With SOGGA, we obtain for Ga substituting for Al (next to 6 Al, 2 Cu and 6 Ni) in CoNi3Cu2Al6 (Amm2) (1 in 12) a ΔE_sub of 0.38 eV.